Computed values

## monoclinic Ac4 Cl1 O8 Sb1 Si2 (P2_1/m)
r2SCAN+rVV10 results
theoretical density: 7.32 g/cc
energy of cohesion: 6.55 eV atom⁻¹

## monoclinic Ge1 Nb2 Te4 (P2_1/c)
r2SCAN+rVV10 results
theoretical density: 6.90 g/cc
energy relative to competing phases: -27 meV atom⁻¹
energy of cohesion: 4.50 eV atom⁻¹

## Cs8Zr3Ti12TaAsO35 (P1)
DFT-r2SCAN results
theoretical density: 4.18 g/cc
energy relative to competing phases: 25 meV atom⁻¹
energy of cohesion: 6.20 eV atom⁻¹

## orthorhombic Al2 Co1 Ga1 (Cmcm)
DFT-r2SCAN results
theoretical density: 5.48 g/cc
energy relative to competing phases: 98 meV atom⁻¹
energy of cohesion: 3.92 eV atom⁻¹
N(EF): 0.19 per eV per atom

## orthorhombic Cu2 Hg1 S4 Si1 (Pmn2_1)
DFT-r2SCAN results
theoretical density: 5.23 g/cc
energy relative to competing phases: -2 meV atom⁻¹
energy of cohesion: 3.59 eV atom⁻¹
measured: density = 5.218 g/cm³ (wurtz-stannite, 300 K, X-ray)

## rhombohedral Al2 Ni1 O6 Ti1 (R3)
r2SCAN+U results
theoretical density: 4.59 g/cc
energy relative to competing phases: 38 meV atom⁻¹

## tetragonal La1 Na1 O1 Te1 (P4/nmm)
r2SCAN+rVV10 results
theoretical density: 5.36 g/cc
energy relative to competing phases: 83 meV atom⁻¹
energy of cohesion: 5.10 eV atom⁻¹

## trigonal Hf2 In2 N1 (P-3m1)
r2SCAN+rVV10 results
theoretical density: 11.11 g/cc
energy relative to competing phases: 129 meV atom⁻¹
energy of cohesion: 5.54 eV atom⁻¹
N(EF): 0.50 per eV per atom

## Al4Ge3Sb4SiO24 (Cmm2)
r2SCAN+rVV10 results
theoretical density: 5.84 g/cc
energy relative to competing phases: 14 meV atom⁻¹
energy of cohesion: 5.41 eV atom⁻¹

## orthorhombic In9 Li1 S12 Se4 Sn1 (Pmm2)
r2SCAN+rVV10 results
theoretical density: 4.77 g/cc
energy relative to competing phases: 45 meV atom⁻¹
energy of cohesion: 3.58 eV atom⁻¹

## tetragonal Ba1 S25 Sc24 (I4/m)
DFT-r2SCAN results
theoretical density: 3.69 g/cc
energy relative to competing phases: 55 meV atom⁻¹
energy of cohesion: 5.53 eV atom⁻¹
N(EF): 0.51 per eV per atom

## orthorhombic Ga2 O5 Si1 (Pnnm)
optB86b-vdW results
theoretical density: 4.33 g/cc
energy relative to competing phases: 28 meV atom⁻¹

## NaTa7W10Sb2 (P4/mmm)
DFT-r2SCAN results
theoretical density: 15.70 g/cc
energy relative to competing phases: 48 meV atom⁻¹
energy of cohesion: 7.20 eV atom⁻¹
N(EF): 0.33 per eV per atom

## tetragonal As1 Cu1 In2 Se2 (I-4m2)
r2SCAN+rVV10 results
theoretical density: 5.71 g/cc
energy relative to competing phases: 9 meV atom⁻¹
energy of cohesion: 3.45 eV atom⁻¹

## monoclinic Cd4 Hg1 Se4 Te2 Zn1 (C2)
r2SCAN+rVV10 results
theoretical density: 6.08 g/cc
energy relative to competing phases: 28 meV atom⁻¹
energy of cohesion: 2.55 eV atom⁻¹

## tetragonal N3 Sc1 Ti2 (I4/mmm)
DFT-r2SCAN results
theoretical density: 5.03 g/cc
energy relative to competing phases: 26 meV atom⁻¹
energy of cohesion: 6.63 eV atom⁻¹
N(EF): 0.35 per eV per atom